{"compound": "Ni1 Sc1 Se1", "space_group": "Immm, No. 71", "method": "r2SCAN+rVV10", "calculated band gap [eV]": 0.0}
{"compound": "CaTi2O4", "space_group": "Cmcm", "method": "HSE", "calculated band gap [eV]": 2.0}
{"compound": "LiYZrON2", "space_group": "P3m1", "method": "HSE", "calculated band gap [eV]": 3.0}
{"compound": "As2 Se3", "space_group": "P2_1/m, No. 11", "observed": "As2 Se3 (amorphous): optical gap 1.8 eV (bulk glass)", "method": "HSE", "calculated band gap [eV]": 0.9}
{"compound": "B2 Co1 Mn4 Si1", "space_group": "I4/mcm, No. 140", "method": "r²SCAN", "calculated band gap [eV]": 0.0}
{"compound": "MnFeGa2", "space_group": "I4/mmm", "method": "r²SCAN", "calculated band gap [eV]": 0.0}
{"compound": "Ca3Co13C2", "space_group": "P6/mmm", "method": "r²SCAN", "calculated band gap [eV]": 0.0}
{"compound": "Ag1 H2 O4 Sb1", "space_group": "P2_1/c, No. 14", "method": "HSE", "calculated band gap [eV]": 2.4}
{"compound": "211 MAX phase Cr2AlC", "observed": "band gap 0 eV (MAX phase, a metal, no gap)", "method": "GGA-PBEsol", "calculated band gap [eV]": 0.0}
{"compound": "Hg1 O6 Sc2 Si1", "space_group": "C2/c, No. 15", "method": "r2SCAN+rVV10", "calculated band gap [eV]": 2.8}
{"compound": "Ag2 Sb1 Zn1", "space_group": "C2/m, No. 12", "method": "r2SCAN+rVV10", "calculated band gap [eV]": 0.0}
{"compound": "La2 Mn1 O6 Sr1", "space_group": "P2_1/c, No. 14", "method": "r2SCAN+U", "calculated band gap [eV]": 1.3}
{"compound": "Au1 Mg1 Ti2", "space_group": "P2_1/m, No. 11", "method": "r²SCAN", "calculated band gap [eV]": 0.0}
{"compound": "BiAl3Te6", "space_group": "P1", "method": "r2SCAN+rVV10", "calculated band gap [eV]": 0.6}
{"compound": "Ag6O(SeO4)2", "space_group": "Fm-3m", "system": "no spin", "method": "HSE", "calculated band gap [eV]": 1.3}
{"compound": "Mn(O2)(OH)2·2H2O", "space_group": "P21/c", "method": "r2SCAN+U+rVV10", "calculated band gap [eV]": 1.1}